Calculated properties

When a dangling bond on a Ge atom back-bonded to three Ge atoms, with Cl added, near the interface between Al2O3 and Ge(001) (0.5 Å deep in Ge, interface 2, bottom Ge(001)/Al2O3 interface) is calculated with HSE06 (remark: one site in one model; the site was built around H, so may be tight; a lower structure may be missing; not checked against measurements), the passivation energy relative to Cl2 molecules (negative if exothermic) with the Fermi level at Ge midgap is -1.00 eV and the ΔE_pass (from HCl, 1/2 H2 released, E_F at Ge midgap, negative if exothermic) is -0.02 eV.